Calculated properties

When Fr3 H6 Ir1 [Fm-3m] is calculated with r2SCAN shifted to the HSE06 gap + spin-orbit coupling, the long-wavelength index of refraction is 1.95, the optical dielectric constant is 3.82, the index of refraction n for 589 nm light is 2.01, the Abbe number Vd is 23, the direct absorption onset at α = 1 μm⁻¹ is 3.97 eV and the theoretical absorption threshold measured from the band-gap energy is 0.23 eV. We ran r2SCAN+rVV10 shifted to the HSE06 gap on Ag1 Sb1 Se2 [C2/c] and found that its long-wavelength index of refraction is 3.57, its optical dielectric constant is 12.7, its index of refraction n for 589 nm light is 4.86, its birefringence in the long-wavelength limit is 0.350, its optical anisotropy Δn (589 nm) is 1.180 and its direct absorption onset at α = 1 μm⁻¹ is 1.59 eV.